Mn2SeTe in R3m, (11-20) surface, 4.2 Å film | DFT (PBEsol) (remark: not the ground state) | net spin moment: 2.48 μ_B/atom
Li2MnO2 in P-3m1 | PW91 | net spin moment: 1.00 μ_B/atom
Mg4Ir10CoNiB4 in P4/m | DFT (LDA) | net spin moment: 0.11 μ_B/atom
rhombohedral chromium(III) fluoride in R$\bar{3}$c | DFT (r2SCAN) | net spin moment: 0.75 μ_B/atom